Computed values

We ran DFT (r2SCAN) on trigonal Al3CuRh (No. 156) and found that its shear modulus is 83 GPa and its E is 206 GPa.

We ran HSE06, with r2SCAN's spin-orbit correction on hexagonal AsGeK (No. 186) (wavelength: 630, thickness: 600, diameter: 10, bias: 0.5, gap: HSE06, bands: semilocal) and found that its calculated band gap energy E_g of the photodiode material is 0.88 eV.

When tetragonal Al4CoSi (No. 140) is calculated with DFT (r2SCAN), the formation energy from the elements is -0.18 eV/atom.

When cubic GeNiSe (No. 198) is calculated with DFT (r2SCAN), the shear modulus is 71 GPa and the E is 175 GPa.

We ran r2SCAN+rVV10 on orthorhombic B2Se4Zn (No. 50) and found that its theoretical density is 4.20 g cm⁻³, its formation energy ΔE_cp relative to the most competing phases is 158 meV atom⁻¹ and its cohesive energy is 3.80 eV/atom.

When orthorhombic Fe2O9Pb2Si2 (No. 55) (temperature: 300) is calculated with Boltzmann equation in PET-OMat, on a structure that the potential relaxed and DFT didn't, the ratio of coherences' conductivity κ_C to total lattice thermal conductivity at 300 K (Boltzmann equation, machine-learned force field) is 26.00 %, the 4-phonon scattering normalised by total scattering for heat-transporting modes at 300 K (phonon Boltzmann equation, MLFF) is 10.0 %, the κ-weighted median phonon MFP (MLIP, BTE, 300 K) is 3.1 nm, the a-axis lattice thermal conductivity at 300 K (BTE, machine-learned potential) is 2.20 W/(m·K), the BTE-calculated LTC along the b axis at 300 K using a machine-learning force field (MLFF) is 1.36 W/(m·K) and the lattice contribution to the c-axis thermal conductivity at 300 K from Boltzmann transport theory with a machine learning potential (MLP) is 1.68 W/(m·K).

We ran DFT (r2SCAN) on rhombohedral TiW3 (No. 166) and found that its theoretical density is 15.73 g cm⁻³, its formation energy ΔE_cp relative to the most competing phases is 64 meV atom⁻¹, its cohesive energy is 7.17 eV/atom and its D(E_F) is 0.90 per eV per atom.

We ran DFT (LDA) on Ω-MoU2 (11-22) and found that its work function is 3.89 eV.